Computed values

Crystal  Case  Theory  ¹¹⁵In nuclear quadrupole coupling constant [MHz]  net unpaired spin inside the atomic Voronoi polyhedron [electrons]
c-indium(III) oxide  nitrogen-for-oxygen substitution next to a silicon-for-indium substitution, charge +3, spin 1/2, on the In site with 6 O at a mean 2.19 Å, about C1 symmetry, nucleus: In with 5 O at 2.12 to 2.15 Å, 3.0 Å from the atom with the most spin  DD-PBE0 on HSE06 geometries  247  0.001